{"formula": "NbW4", "sg": "I4/mmm", "case": "neutral W vacancy defect (VW) (next to 4 Nb and 4 W), 25-atom cell, Nb-rich growth conditions", "xc": "SCAN", "remark": "doubtful: it includes the strain energy of another functional's geometry", "ΔEf [eV]": 3.8}
{"formula": "ScInGaN3", "sg": "P3m1", "case": "neutral N vacancy defect (VN) (next to 3 In and 3 Sc), vs. pure elements, 24 atoms/cell", "xc": "DFT (PBEsol)", "ΔEf [eV]": 2.8}
{"formula": "AgCd2CCl", "sg": "Pm", "case": "neutral native Cl interstitial (Cl_i), vs. pure elements, 30 atoms/cell", "xc": "r2SCAN meta-GGA", "remark": "doubtful: it includes the strain energy of another functional's geometry", "ΔEf [eV]": 0.8}
{"formula": "CdZn2S3", "sg": "P3m1", "case": "neutral Cd vacancy defect (VCd) (site 1 of 2), vs. pure elements, 36 atoms/cell", "xc": "DFT (PBE)", "ΔEf [eV]": 3.5}
{"formula": "magnesium aluminum oxide spinel", "case": "neutral Mg vacancy defect (VMg), vs. pure elements, 28 atoms/cell", "xc": "DFT (PBE)", "ΔEf [eV]": 8.5}
{"formula": "hexagonal cadmium telluride", "case": "neutral Cd vacancy defect (VCd), 36-atom cell, Te-rich growth conditions", "xc": "revPBE+D3(BJ)", "remark": "doubtful: it includes the strain energy of another functional's geometry", "ΔEf [eV]": 1.8}
{"formula": "pyrargyrite (silver thioantimonite)", "sg": "R3c", "case": "neutral Sb vacancy defect (VSb), vs. pure elements, 28 atoms/cell", "xc": "PBE+D3", "ΔEf [eV]": 3.0}
{"formula": "Sr4Se3S", "sg": "Pm-3m", "case": "neutral S vacancy, 32-atom cell, from the pure elements", "xc": "r2SCAN meta-GGA", "ΔEf [eV]": 5.3}